Calculations on Pu₂Se₃Th (space group C2/m) with r²SCAN+rVV10 yield a field gradient Vzz (Th) of 3.48 ×10²¹ V/m², a field gradient's asymmetry (Th) of 0.51, a quadrupole coupling size (Th) of 262 MHz and a highest NQR line (Th) of 75.0 MHz. With r2SCAN, we obtain for B₁₂Hf (space group Fm3̄m) a field gradient Vzz (Hf) of 0.00 ×10²¹ V/m², a field gradient Vzz (B) of 1.14 ×10²¹ V/m², a field gradient's asymmetry (B) of 0.91, a quadrupole coupling size (B) of 1.12 MHz and a highest NQR line (B) of 0.634 MHz. Calculations on CaMgB₆O₈(OH)₆·3H₂O (space group P2/c) with r2SCAN yield a field gradient Vzz (Ca) of -1.86 ×10²¹ V/m², a field gradient's asymmetry (Ca) of 0.17, a quadrupole coupling size (Ca) of 1.83 MHz, a highest NQR line (Ca) of 0.392 MHz, a field gradient Vzz (Mg) of 2.13 ×10²¹ V/m² and a field gradient's asymmetry (Mg) of 0.46. Calculations on TlGd2CuS4 (space group Cmcm) with r2SCAN yield a field gradient Vzz (Tl) of 6.09 ×10²¹ V/m², a field gradient's asymmetry (Tl) of 0.31, a field gradient Vzz (Gd) of 1.99 ×10²¹ V/m², a field gradient's asymmetry (Gd) of 0.35, a quadrupole coupling size (Gd) of 61.1 MHz and a highest NQR line (Gd) of 31.2 MHz. With r2SCAN, we obtain for O₆PdSr₃Zn (space group R3̄c) a field gradient Vzz (Sr) of 4.15 ×10²¹ V/m², a field gradient's asymmetry (Sr) of 0.46, a quadrupole coupling size (Sr) of 30.6 MHz, a highest NQR line (Sr) of 5.02 MHz, a field gradient Vzz (Zn) of -3.89 ×10²¹ V/m² and a field gradient's asymmetry (Zn) of 0.00. Calculations on Bi₅Hg₂In (space group Cm) with r²SCAN+rVV10 yield a field gradient Vzz (In) of 5.83 ×10²¹ V/m², a field gradient's asymmetry (In) of 0.71, a quadrupole coupling size (In) of 109 MHz and a highest NQR line (In) of 17.4 MHz. Calculations on TlCd2InCl6 (space group C2/c) with r²SCAN+rVV10 yield a field gradient Vzz (Tl) of 4.40 ×10²¹ V/m², a field gradient's asymmetry (Tl) of 0.10, a field gradient Vzz (Cd) of -8.64 ×10²¹ V/m², a field gradient's asymmetry (Cd) of 0.76, a field gradient Vzz (In) of -1.95 ×10²¹ V/m² and a field gradient's asymmetry (In) of 0.63. With r²SCAN+rVV10, we obtain for SrTe₂ (space group Pnma) a field gradient Vzz (Sr) of 1.02 ×10²¹ V/m², a field gradient's asymmetry (Sr) of 0.72, a quadrupole coupling size (Sr) of 7.53 MHz and a highest NQR line (Sr) of 1.20 MHz. With r²SCAN+rVV10, we obtain for BiIn₂MnSe₆ (space group C2/c) a field gradient Vzz (Bi) of 2.81 ×10²¹ V/m², a field gradient's asymmetry (Bi) of 0.67, a quadrupole coupling size (Bi) of 28.6 MHz, a highest NQR line (Bi) of 4.59 MHz, a field gradient Vzz (Mn) of -0.46 ×10²¹ V/m² and a field gradient's asymmetry (Mn) of 0.05. Calculations on Hf3Pd4In (space group P4/mmm) with r2SCAN yield a field gradient Vzz (Pd) of 1.58 ×10²¹ V/m², a field gradient's asymmetry (Pd) of 0.08, a quadrupole coupling size (Pd) of 25.1 MHz, a highest NQR line (Pd) of 7.53 MHz, a field gradient Vzz (In) of 0.45 ×10²¹ V/m² and a field gradient's asymmetry (In) of 0.00. Calculations on VCr4Mn5 (space group P4/mmm) with r2SCAN yield a field gradient Vzz (V) of 1.88 ×10²¹ V/m², a field gradient's asymmetry (V) of 0.00, a quadrupole coupling size (V) of 2.36 MHz and a highest NQR line (V) of 0.506 MHz. With r2SCAN, we obtain for Ag₄Ca₅Mg (space group P4/mmm) a field gradient Vzz (Mg) of -0.31 ×10²¹ V/m², a field gradient's asymmetry (Mg) of 0.00, a quadrupole coupling size (Mg) of 1.47 MHz and a highest NQR line (Mg) of 0.440 MHz. With r²SCAN+rVV10, we obtain for Cl₄Gd (space group C2/m) a field gradient Vzz (Gd) of -6.03 ×10²¹ V/m², a field gradient's asymmetry (Gd) of 0.84, a quadrupole coupling size (Gd) of 185 MHz and a highest NQR line (Gd) of 103 MHz. With r2SCAN, we obtain for InLaRh₂ (space group P6₃/mmc) a field gradient Vzz (La) of -7.26 ×10²¹ V/m², a field gradient's asymmetry (La) of 0.00, a quadrupole coupling size (La) of 36.1 MHz, a highest NQR line (La) of 7.75 MHz, a field gradient Vzz (Rh) of 0.81 ×10²¹ V/m² and a field gradient's asymmetry (Rh) of 0.00. Calculations on InNi₂Si (space group P6₃/mmc) with r2SCAN yield a field gradient Vzz (Ni) of -0.45 ×10²¹ V/m², a field gradient's asymmetry (Ni) of 0.00, a quadrupole coupling size (Ni) of 1.77 MHz, a highest NQR line (Ni) of 0.887 MHz, a field gradient Vzz (In) of -0.84 ×10²¹ V/m² and a field gradient's asymmetry (In) of 0.00. With r2SCAN, we obtain for AsCoNb₄ (space group P4/mcc) a field gradient Vzz (Nb) of 4.46 ×10²¹ V/m², a field gradient's asymmetry (Nb) of 0.83, a quadrupole coupling size (Nb) of 34.5 MHz, a highest NQR line (Nb) of 5.42 MHz, a field gradient Vzz (Co) of 5.02 ×10²¹ V/m² and a field gradient's asymmetry (Co) of 0.00. Calculations on Fr₂I₆InYb (space group Fm3̄m) with r²SCAN+rVV10 yield a field gradient Vzz (I) of 24.9 ×10²¹ V/m², a field gradient's asymmetry (I) of 0.01, a quadrupole coupling size (I) of 415 MHz and a highest NQR line (I) of 124 MHz. Calculations on RhCu6Au (space group P4/mmm) with r2SCAN yield a field gradient Vzz (Rh) of -2.04 ×10²¹ V/m² and a field gradient's asymmetry (Rh) of 0.00. Calculations on Hf₄PdZr (space group P4/mmm) with r2SCAN yield a field gradient Vzz (Zr) of -2.19 ×10²¹ V/m², a field gradient's asymmetry (Zr) of 0.00, a quadrupole coupling size (Zr) of 9.32 MHz, a highest NQR line (Zr) of 2.80 MHz, a field gradient Vzz (Pd) of -5.25 ×10²¹ V/m² and a field gradient's asymmetry (Pd) of 0.00. Calculations on Au₂STe (space group Cm) with r²SCAN+rVV10 yield a field gradient Vzz (Te) of -30.1 ×10²¹ V/m², a field gradient's asymmetry (Te) of 0.02, a field gradient Vzz (S) of -4.32 ×10²¹ V/m², a field gradient's asymmetry (S) of 0.12, a quadrupole coupling size (S) of 7.25 MHz and a highest NQR line (S) of 3.63 MHz. Calculations on CrGa2 (space group P4/mmm) with r2SCAN yield a field gradient Vzz (Cr) of -3.28 ×10²¹ V/m², a field gradient's asymmetry (Cr) of 0.00, a quadrupole coupling size (Cr) of 11.9 MHz, a highest NQR line (Cr) of 5.95 MHz, a field gradient Vzz (Ga) of 14.0 ×10²¹ V/m² and a field gradient's asymmetry (Ga) of 0.63. With r2SCAN, we obtain for AuCY₃ (space group Pnma) a field gradient Vzz (C) of 0.42 ×10²¹ V/m² and a field gradient's asymmetry (C) of 0.78. With r2SCAN, we obtain for B₂H₈RbTl (space group R3̄m) a field gradient Vzz (B) of 0.032 ×10²¹ V/m², a field gradient's asymmetry (B) of 0.00, a quadrupole coupling size (B) of 0.031 MHz and a highest NQR line (B) of 0.016 MHz. Calculations on Nb₅Ru₆Ta (space group Immm) with r2SCAN yield a field gradient Vzz (Ta) of 7.87 ×10²¹ V/m², a field gradient's asymmetry (Ta) of 0.73, a quadrupole coupling size (Ta) of 603 MHz and a highest NQR line (Ta) of 122 MHz. Calculations on Ga₃Li₂O₈V (space group P1) with r2SCAN yield a field gradient Vzz (V) of -1.80 ×10²¹ V/m², a field gradient's asymmetry (V) of 0.90, a quadrupole coupling size (V) of 2.26 MHz and a highest NQR line (V) of 0.443 MHz. With r2SCAN, we obtain for Al₃Pd₂PtZr₃ (space group P6̄2m) a field gradient Vzz (Zr) of 2.18 ×10²¹ V/m², a field gradient's asymmetry (Zr) of 0.68, a quadrupole coupling size (Zr) of 9.29 MHz, a highest NQR line (Zr) of 2.59 MHz, a field gradient Vzz (Pd) of 14.0 ×10²¹ V/m² and a field gradient's asymmetry (Pd) of 0.00. With r2SCAN, we obtain for Zr9O2N4 (space group P-3c1) a field gradient Vzz (O) of -1.28 ×10²¹ V/m², a field gradient's asymmetry (O) of 0.00, a quadrupole coupling size (O) of 0.793 MHz and a highest NQR line (O) of 0.238 MHz. With r²SCAN+rVV10, we obtain for Al(NH3)2Br3 (space group C2/m) a field gradient Vzz (Al) of -4.69 ×10²¹ V/m², a field gradient's asymmetry (Al) of 0.88, a quadrupole coupling size (Al) of 16.6 MHz, a highest NQR line (Al) of 4.48 MHz, a field gradient Vzz (N) of -4.10 ×10²¹ V/m² and a field gradient's asymmetry (N) of 0.07. With r2SCAN, we obtain for AgCa₃Rh₂ (space group P4/mmm) a field gradient Vzz (Rh) of 2.85 ×10²¹ V/m² and a field gradient's asymmetry (Rh) of 0.00. With r²SCAN+rVV10, we obtain for Ag₃CdCl₈ (space group C2/m) a field gradient Vzz (Cd) of 8.46 ×10²¹ V/m² and a field gradient's asymmetry (Cd) of 0.39. Calculations on AcCuRaTe₃ (space group Cmcm) with r²SCAN+rVV10 yield a field gradient Vzz (Ra) of -7.54 ×10²¹ V/m², a field gradient's asymmetry (Ra) of 0.75, a field gradient Vzz (Cu) of -1.49 ×10²¹ V/m², a field gradient's asymmetry (Cu) of 0.12, a quadrupole coupling size (Cu) of 7.92 MHz and a highest NQR line (Cu) of 3.97 MHz. Calculations on Cs₂F₅IMoO₄ (space group Cmc2₁) with r2SCAN yield a field gradient Vzz (Cs) of 5.65 ×10²¹ V/m², a field gradient's asymmetry (Cs) of 0.58, a quadrupole coupling size (Cs) of 0.469 MHz, a highest NQR line (Cs) of 0.097 MHz, a field gradient Vzz (Mo) of 19.2 ×10²¹ V/m² and a field gradient's asymmetry (Mo) of 0.53.